compound & system & functional & remark & removal energy at the easiest site found, with any ligands taken from the surface [eV] \\
\hline
initially bare Au(100), after adsorbing 0.7 H per nm² & removal of one surface atom as Au(g), 1.34 nm² cell & r2SCAN+rVV10 & not checked against measurements; an upper bound & 4.43 \\
mixed H/Cl-terminated Ge(100)-(2×1), made from the one-H-per-dimer-atom surface by replacing 3.1 H per nm² with Cl & removal of one surface atom as GeCl2(g), 1.28 nm² cell & HSE06//r2SCAN+rVV10 & not checked against measurements; an upper bound & 3.72 \\
initially bare ZrN(100), after adsorbing 7.2 F per nm² & removal of one surface atom as NF3(g), 0.84 nm² cell & RPBE//r2SCAN+rVV10 & not checked against measurements; an upper bound & 13.94 \\
bare In$_{0.5}$Ga$_{0.5}$As(110) following chlorine adsorption, 5.5 × 10¹⁴ cm⁻² Cl added & removal of one surface atom as AsCl3(g), 1.46 nm² cell & r2SCAN+rVV10 & not checked against measurements; a rebuilt layer, which a real surface needn't reach; an upper bound; the alloy is an ordered stand-in & 3.83 \\